Calculated properties

Q: What does r2SCAN+U give for Ba₂Fe₂Ti₄O₁₃ (space group C2/m, #12)?
A: The magnetic moment is 0.00 Bohr magnetons per atom.